At the r2SCANh level, RaZn7Sc16O32 in P-43m shows a calculated band gap of 4.90 eV.